formula, space group, functional, remark, result
AgAu2Sn4, No. 166, DFT-r2SCAN, -, calculated density 9.648 g/cc; mean NN distance 2.827 angstrom; length of lattice vector a 4.545 angstrom; c-axis length 28.18 angstrom; average distance from the Ag site to its 8 nearest neighbors 2.913 angstrom
CrAg7, No. 139, DFT-PBEsol, not the ground state, highest spin moment of any atom 3.755 Bohr magnetons